1. HfTi2N3 (P-3m1, No. 164), Zr-on-Hf substitution (Zr_Hf), 16.7% Zr doping: PBE (remark: doubtful: the k-mesh, or the interpolation on it, may be too coarse) density of states within about 0.4 eV of the Fermi energy 0.376 states/eV per atom